(010) surface of YF₃, top Y atom (originally bonded to 8 F) carrying 2 I (the surface has 2 F fewer), surface unit cell of 1.66 nm²
functional: r2SCAN+rVV10
Bader charge of the Y atom: 2.36 e
total Bader charge of the ligands: -1.34 e
outward displacement of the Y atom: 0.04 Å
length of the Y atom's shortest bond to the surface: 2.21 Å
number of the Y atom's remaining bonds to the surface: 7